First-principles data

| Crystal | Symmetry | System | Theory | Result | experiment |
|---|---|---|---|---|---|
| HgBiOBr2 | C2/m, #12 | - | r2SCAN+rVV10 | heat of formation -0.95 eV per atom | - |
| InRu4Zr2Mg | P4/mmm, #123 | - | DFT-r2SCAN | heat of formation -0.38 eV per atom | - |
| Li2ScTa2N5 | C2/m | - | DFT-r2SCAN | computed E_g^dir 0.82 eV | - |
| Na2K3Se4I | R-3m, #166 | - | DFT-HSE06 | computed band gap 1.77 eV | - |
| Au4LaLiO8 | Pmm2, #25 | - | DFT-r2SCAN | computed band gap 1.30 eV | - |
| CaTi2N2Cl4 | C2/m | - | derived from G0W0 with the Bethe-Salpeter equation (from r2SCAN) | computed absolute offset of the optical energy gap from 3.1 eV 0.39 eV | - |
| Bi2Rb3Br9 | P-3m1, #164 | - | DFT-HSE06 | computed band gap 3.10 eV | Bi2Rb3Br9 (orthorhombic, Pnma): band gap = 2.62 eV |
| Rh6YNaB4 | P6/mmm, #191 | - | DFT-r2SCAN | density 8.34 g/cm³; crystal binding energy relative to isolated atoms 5.85 eV per atom; DOS at E_F 0.16 per eV per atom | - |
| AlCu3Rb2F12 | C2, #5 | double counting: fixed, kelvin: 600 | PBEsol+DMFT at 600 K with a fixed double counting | magnetic-ion contribution to the states at the poorer edge of the DMFT gap (0 if there is no gap or a wide band sets it) 0.0 % | - |
| RuSi2P4 | Cm, #8 | - | DFT-r2SCAN | atomic volume 16.4 A^3/atom | - |
| Ag3K5F12 | C2/m, #12 | - | DFT-r2SCAN | heat of formation -2.17 eV per atom | - |
| SnBeO3 | R-3c, #167 | - | DFT-PBE | rigidity modulus 97.3 GPa; Young's modulus E 247 GPa | - |